compound; space group; case; theory; result
(001)-oriented GeSi₃O₈ surface; No. 71; 9.2 Å thick film; HSE06@PBE; calculated smallest direct gap 4.033 eV
FeB-type TiSi; Pnma; (010) surface, 5.5 Å film; r2SCAN; work function 4.12 eV
Ga5PAs2Sb2; R3m; (11-20) surface, 6.2 Å film; PBEsol; surface energy 0.62 J/m2
(010)-oriented GeSnO₄ surface; No. 65; 10.0 Å thick film; r2SCAN; ionization potential 7.46 eV
(101)-oriented CuAu-type BiNa surface; -; 14.1 Å thick film; PBE; density of states within about 0.2 eV of the Fermi level 0.388 states/eV per atom
NbMnC₂; No. 194; -; PBEsol; "density of states within about 0.2 eV of the Fermi level 0.416 states/eV per atom; shear modulus (Hill average) 170.7 GPa; Young's modulus (Hill average) 436.0 GPa; elastic constant C11 453.0 GPa; elastic constant C12 230.2 GPa; elastic constant C13 223.4 GPa"
BiCdO₂Cl; No. 11; ultrathin sheet, 1-layer; PET-MAD-S 1.6+D3(BJ) (machine-learned potential); cleavage energy 0.96 J/m2
Hf₃CN₂; No. 182; -; PET-OMAD-S (machine-learned potential); volume 11.7 Å³/atom